HfZrS4 (C2/m), sheet, 3 layers | GGA-PBEsol | ionization potential (IP): 6.35 eV
ordered Cs₀.₅Rb₀.₅O(100) (Imm2), t_film = 8.4 Å | HSE06@PBE | theoretical electronic band gap: 2.40 eV
NiSi, (100) slab, ~8 Å thick, outermost Si replaced by Ge | GGA-PBE | workfunction: 4.69 eV
CaZnO₂ (P3m1), silver atom occupying a calcium lattice site (site 1 of 3), 1 in every 12 substituted | PBEsol+U | cell spin magnetic moment: 0.994 μ_B | maximum site-projected spin moment: 0.326 μ_B